With DFT-r2SCAN, we obtain for rhombohedral SrZrP2 [No. 166] a states at the Fermi level of 0.099 per eV per atom.

Calculations on tetragonal ZrNiAu [No. 107] with DFT-r2SCAN yield a states at the Fermi level of 0.39 per eV per atom.